r²SCAN+rVV10 run on Sm2Te5 (Cmcm, orthorhombic) finished: D_calc = 7.34 g cm⁻³, formation energy ΔE_cp relative to the most competing phases = 1 meV/atom, N(E_F) = 0.16 per eV per atom
HSE06 run on SnCd7Cu16Si8S32 (Cm, monoclinic) finished: D_calc = 4.19 g cm⁻³, formation energy ΔE_cp relative to the most competing phases = 9 meV/atom
r2SCAN run on TaSi (P4/nmm, tetragonal) finished: D_calc = 11.14 g cm⁻³, cohesive energy per atom = 6.63 eV atom⁻¹, N(E_F) = 0.428 per eV per atom
r2SCAN run on Sn9TiO20 (C2/m, monoclinic) finished: D_calc = 6.67 g cm⁻³, formation energy ΔE_cp relative to the most competing phases = 11 meV/atom, cohesive energy per atom = 5.03 eV atom⁻¹
r²SCAN+rVV10 run on ZnCd4Se5 (R3m, rhombohedral) finished: D_calc = 5.56 g cm⁻³, formation energy ΔE_cp relative to the most competing phases = 17 meV/atom, cohesive energy per atom = 2.77 eV atom⁻¹
optB86b-vdW run on 1T-TiSe2 finished: D_calc = 5.31 g cm⁻³, formation energy ΔE_cp relative to the most competing phases = -32 meV/atom, N(E_F) = 0.31 per eV per atom; vs experiment: density = 5.26 g/cm³ (hexagonal)
r2SCAN run on Cu24Al7Si (Imm2) finished: D_calc = 7.54 g cm⁻³, formation energy ΔE_cp relative to the most competing phases = 1 meV/atom, cohesive energy per atom = 4.04 eV atom⁻¹, N(E_F) = 0.29 per eV per atom
r²SCAN+rVV10 run on BiPbSe2F (P4/nmm, tetragonal) finished: D_calc = 7.97 g cm⁻³, formation energy ΔE_cp relative to the most competing phases = 23 meV/atom, cohesive energy per atom = 3.50 eV atom⁻¹